First-principles data

compound, case, functional, remark, "dopant or impurity segregation energy, bulk Ru substitutional site as zero (negative if trapped) [eV]"
Ag at the Σ7 (21-30)[0001] symmetric tilt grain boundary in hcp Ru, "substituting for Ru 2.7 Å from the boundary plane, one solute atom per 0.61 nm²", r2SCAN, this method missed its lab check, -0.76